trigonal Nb5WC2N4 (P3m1, No. 156), neutral C vacancy (next to 6 Nb), 48-atom cell by r2SCAN+D3(BJ)-ATM → electronic DOS in a window of about ±0.4 eV centered on the Fermi energy 0.245 states/eV per atom
rhombohedral Ca-Cu-Zn-Al compound CaCuZnAl (R3m, No. 160) by r2SCAN meta-GGA → electronic DOS in a window of about ±0.4 eV centered on the Fermi energy 0.390 states/eV per atom